Simulation summary

With AM05, we obtain for C4Si [R-3m] an atomic volume of 7.5 Å³ per atom.